Mn1 O4 Sm2 in No. 139; r2SCAN+U (remark: 4f moments left out); maximum atomic magnetic moment μ_max: 3.93 μ_B; μ_0M_s: 0.00 T; energy gain of the FM state over the most stable alternative spin configuration: -49 meV per magnetic atom
Nb3 Si4 Zr2 in No. 14; r2SCAN; average volume per atom: 17 Å³ per atom
B2 Ir2 Sr1 in No. 70; PBE; shear elastic modulus: 67 GPa; Young's modulus E: 178 GPa
Eu1 Li5 Pb2 in No. 123; r2SCAN; net magnetic moment μ: 0.0 Bohr magnetons per atom